First-principles data

crystal, case, theory, remark, energy change on ligand uptake [eV]
CoCl2(10-14), "reaction Co(py)* + pyridine(g) → Co(py)2* (py = pyridine) at a top Co atom (originally bonded to 5 Cl), 1.49 nm² cell", r2SCAN+rVV10, not checked against measurements, -0.47
fluorinated (-111)-oriented slab of monoclinic ZrO2 with 18.0 × 10¹⁴ fluorine atoms per cm², "reaction Zr(acac)3* + F* + Sn(acac)2(g) → Zr(acac)4* + SnF(acac)(g) at a top Zr atom (originally bonded to already come out onto the surface, 6.4 Å from its site, and has 6 F), 1.33 nm² cell of a rebuilt version of the surface", HSE06-D3(BJ)//r2SCAN+rVV10, "not checked against measurements; a state may be metastable; crowded by its periodic images; includes a rearrangement of the surface; the surface has many rebuilt forms, and lower ones may exist; the surface is metastable, as it has a lower form", 0.35
Cl-terminated (-111) surface of monoclinic HfO2 with 9.2 Cl atoms per nm², "reaction Hf(NMe2)3* + Cl* + HNMe2(g) → Hf(NMe2)4* + HCl(g) at a top Hf atom (originally bonded to 4 O and 3 Cl), 1.31 nm² supercell", HSE06-D3(BJ)//r2SCAN+rVV10, not checked against measurements; a state may be metastable; includes the strain of a crowded layer; may include a rearrangement of the surface, 1.73
"(0001) surface of fluorinated α-Al2O3, 10.2 F atoms/nm²", "reaction Al(Me2amd)* + F* + H(Me2amd)(g) → Al(Me2amd)2* + HF(g) (Me2amd = N,N'-dimethylacetamidinate) at a top Al atom (originally bonded to 3 F and 3 O), 1.37 nm² cell of a rebuilt version of the surface", r2SCAN+rVV10, "not checked against measurements; the starting site has a lower form; the surface has many rebuilt forms, and lower ones may exist", -0.29
HfF4 in amorphous form, "reaction Hf* + F* + HNMe2(g) → Hf(NMe2)* + HF(g) at a top Hf atom (originally bonded to 6 F), 1.39 nm² supercell", HSE06-D3(BJ)//r2SCAN+rVV10, not checked against measurements; one site of one small amorphous model, 0.72
Co(0001) with an adatom, "reaction Co(PF3)2* + PF3(g) → Co(PF3)3* at the added Co atom (originally bonded to 3 Co), 1.31 nm² cell", RPBE//r2SCAN+rVV10, not checked against measurements; a state may be metastable, -0.76
bare β-Ga2O3(010), "reaction Ga(hfac)* + Hhfac(g) → Ga(hfac)2* + H* (on O) at a top Ga atom (originally bonded to 3 O), 1.37 nm² cell", HSE06-D3(BJ)//r2SCAN+rVV10, "not checked against measurements; a state may be metastable; crowded by its periodic images; the surface is metastable, as it has a lower form", -2.50
surface-fluorinated rutile-type SnO2(110) with an areal F density of 9.3 nm⁻², "reaction Sn(CH3)3* + F* + CH4(g) → Sn(CH3)4* + HF(g) at a top Sn atom (originally bonded to 5 O and 1 F), 1.29 nm² supercell", HSE06-D3(BJ)//r2SCAN+rVV10, not checked against measurements; a state may be metastable; sensitive to the slab's thickness; the last uptake includes an O atom's return to its site, 2.59
(001)-oriented CuCl2 surface, "reaction Cu* + Cl* + CH3OH(g) → Cu(OCH3)* + HCl(g) at a top Cu atom (originally bonded to 4 Cl), 1.67 nm² supercell", r2SCAN+rVV10, not checked against measurements; a lower magnetic state may exist, 0.27
AlOF in amorphous form, "reaction AlI* + F* + SiI4(g) → AlI2* + SiFI3(g) at a top Al atom (originally bonded to 4 F and 2 O), 1.39 nm² cell of a rebuilt version of the surface", RPBE//r2SCAN+rVV10, not checked against measurements; a state may be metastable; one site of one small amorphous model, 0.51
amorphous ZrF4, "reaction Zr* + F* + SiCl4(g) → ZrCl* + SiFCl3(g) at a top Zr atom (originally bonded to 6 F), 1.39 nm² cell", RPBE//r2SCAN+rVV10, not checked against measurements; one site of one small amorphous model, -0.12
α-AlF3(01-12) + 1 AlF3, "reaction Al(C2H5)* + F* + Zn(C2H5)2(g) → Al(C2H5)2* + ZnF(C2H5)(g) at the added Al atom (originally bonded to 5 F), 1.92 nm² supercell", r2SCAN+rVV10, not checked against measurements; a state may be metastable, 1.14